SrMg4O5 (C2/m), +3% biaxial strain in the (001) plane by PBEsol → atomic volume 11.3 Å³ per atom
Li2HgGeS2Se2 (Fmm2), +2% biaxial strain in the (001) plane, other dimensions held by SCAN+rVV10 (remark: doubtful) → hole effective mass m_h* harmonically averaged over directions 1.154 mₑ
ordered Y₃Sc₀.₅In₀.₅N₄ (P2/m, No. 10) by r2SCAN → hole effective mass m_h* harmonically averaged over directions 0.492 mₑ
Ni₁₃Pd₃ (P6̄m2, No. 187), at 2.5 gigapascals by r2SCAN → magnetization M 0.69 μB/atom
RhAgK₂Cl₆ (Fm3̄m, No. 225) by HSE06 → electron effective mass 0.43 mₑ
HfZr3Zn2Al6 (R3m) by PET-OMat-S (machine-learned potential) → Hill-averaged shear modulus G_H 90.46 GPa, polycrystalline Young's modulus (Hill) 214.1 GPa, C11 234.7 GPa, C12 50.23 GPa, C13 51.52 GPa, C33 238.7 GPa
Ga₄Ni₅Mn (P4/mmm, No. 123) by PET-OMat-S (machine-learned potential) → bulk modulus 145 GPa
LaYAl2O6 (Imm2), +1.6% uniaxial strain along [100], other dimensions held by PBEsol → electron effective mass 0.78 mₑ